DFT results

Calculations on an O atom (bonded to 1 In, 1 Ga and 1 Zn at 1.84 to 2.18 Å) in a-InGaZnO4 (low density, 5.53 g/cc) (sample 5, generated by quenching, no defect introduced) with DFT-r2SCAN (remark: such values missed their lab check; a learned potential made the glass; the sign means little, as η is near 1) yield a ¹⁷O quadrupolar coupling constant C_Q of -3.35 MHz and a η (EFG) of 0.99.